RPBE//rev-vdW-DF2 run on HF on Rh(111) (remark: the same calculation in rev-vdW-DF2 missed its lab check) finished: surface binding energy of the adsorbate, Eb (negative if bound) = -0.05 eV
HSE06 on r2SCAN geometries run on amorphous InGaZnO4 of low density (5.53 g/cm³), Zn atom (neighbours O at 1.90, 2.05, 2.24 and 2.30 Å; H at 1.66 Å; nearest metal In at 3.07 Å; 1.66 Å from the defect) at interstitial H (charge -1; as H on metal; nearest metals Zn at 1.7 Å, In at 1.9 Å, Zn at 3.0 Å, Ga at 3.3 Å and Ga at 3.5 Å) (remark: such values missed their lab check; a learned potential made the glass; usually not the lowest form at this charge; the sign means little, as η is near 1) finished: QCC C_Q for Zn-67 = -20.5 MHz, quadrupole asymmetry parameter η = 0.94
r2SCAN run on diamond cubic silicon, pair made of tin at a substitutional site and interstitial nitrogen, charge -1, Cs symmetry, atom: the defect's N, with 3 Si as neighbours finished: on-site IFC along the stiffest principal axis (rest of the lattice fixed) = 35.1 eV/Å², self-force constant along the middle principal axis with the rest of the lattice frozen = 23.3 eV/Å², on-site force constant along the softest direction (all other atoms fixed) = 3.95 eV/Å²
r2SCAN run on Hf2GaSb3 in P-4m2, No. 115, cell and coordinates from the r²SCAN meta-GGA finished: a-axis ρ₀λ figure of merit in the constant-mean-free-path approximation = 15.3 ×10⁻¹⁶ Ω m², (ρ₀λ)_c, constant mean free path = 74.4 ×10⁻¹⁶ Ω m², resistivity times electron mean free path (same λ for all states, from the directional mean of the conductivity) = 20.8 ×10⁻¹⁶ Ω m²
ωB97M-V//ωB97X-D3(BJ) run on F atom elimination from AlFI2 upon gas-phase electron capture to leave the AlI2⁻ anion (remark: not checked against measurements) finished: thermodynamic energy threshold E_thr at 0 K = 3.70 eV
PBEsol ΔSCF on r2SCAN geometries run on alpha-quartz SiO2 in P3221, Zr on Si's site next to interstitial Na, charge +1, atom: Na with 6 O at 2.19 to 2.56 Å and 2 Si at 2.82 to 2.84 Å, part of the defect (remark: such values missed their lab check, which had only other elements) finished: Na 1s binding energy minus that of interstitial sodium in charge state +1 = -0.17 eV
r2SCAN on r2SCAN+rVV10 geometries run on hydroxylated m-HfO2(-111) surface with terminal OH, bridging OH and H2O coverages of 2.3, 2.3 and 2.3 nm⁻², C atom (in CHO2; bonded to H and 2 O) of reacted HCOOH (split into CHO2 (on Hf) and H (on O)), adsorbed at a surface density of 0.76 × 10¹⁴ per cm² (remark: other products may be lower) finished: Bader charge on C in the ground state = 1.67 e
r2SCAN+rVV10 run on RuCp2 adsorbed on Ge(100)-(2×1), with one Cl on each dimer atom, undissociated, 0.78 molecules/nm² (remark: the gap nearly closes, so it's sensitive to the cell and method) finished: closest-contact distance between adsorbate Ru and surface Cl atoms not bonded to each other = 3.78 Å, largest change in d(Ru–C) from the free to the adsorbed molecule = 0.014 Å
r2SCAN-D4//ωB97X-D3(BJ) run on I atom elimination from POI upon gas-phase electron capture to leave the PO⁻ anion (remark: not checked against measurements) finished: thermodynamic energy threshold E_thr at 0 K = 1.16 eV
r2SCAN+rVV10 run on α-AlF3(01-12), 5c site, reaction Al* + 3 F* + Zn(C2H5)2(g) → Al vacancy + AlF2(C2H5)(g) + ZnF(C2H5)(g) at a top Al atom (originally bonded to 5 F), lateral cell area of 1.92 nm² (remark: this method missed its lab check on which materials etch) finished: overall reaction energy, normalised to the number of atoms removed = 6.24 eV
HSE06 on r2SCAN+rVV10 geometries run on tetragonal (P42/nmc) ZrO2 with Er on 6.25% of the cation sites and compensating vacancies on 1.56% of the O sites, clamped to the polar phase's (111) plane at 0% biaxial strain, in its own lowest orientation, one quasi-random Zr30Er2O63 cell (remark: not checked against measurements; 4f levels left out) finished: calculated band gap (counting any defect levels) = 5.65 eV
r2SCAN+rVV10 run on phosphosilicate glass with one P to eight Si (modelled as Si32P4O74), reaction Si-O + HCl → Si-Cl + H-O of one molecule with one Si-O bond, at one 1.63 Å bond picked for a low product, with the attacked Si bonded to 4 O, and the leaving O to 2 Si at an angle of 137° to the bond (remark: this method missed its lab check on reaction energies; the glass is a bond-switching model) finished: reaction energy ΔE referenced to the isolated molecule and the bare glass, negative if favorable = -0.27 eV